Li2MnO2F in Cc, +2% biaxial strain in the (001) plane, other dimensions held / PBEsol / magnetic moment 0.67 μB per atom
ordered Mo$_{0.5}$W$_{0.5}$N in P$\bar{6}$m2, +2% biaxial strain in (0001), no Poisson relaxation / PBEsol / computed energy gap 0.00 eV